First-principles data

formula & space group & functional & result \\
\hline
Ce$_{9}$YO$_{20}$ & P$\bar{1}$ & DFT (r2SCAN) & N(E$_{F}$) 0.53 per eV per atom \\
MgIn4Ga & Pmmm & DFT (r2SCAN) & ε$_{2}$^inter(3 eV) 6.3; ε$_{2}$^inter(5 eV) 1.4 \\
beta-CuSCN & P6$_{3}$mc & r2SCAN shifted to the HSE06 gap & n(E ⊥ c) at 589 nm 1.97; n$_{c}$(589 nm) 2.68 \\
Zr$_{2}$Ti$_{4}$N$_{3}$S$_{3}$ & C2/c & DFT (r2SCAN) & E$_{form}$ -1.8 eV per atom \\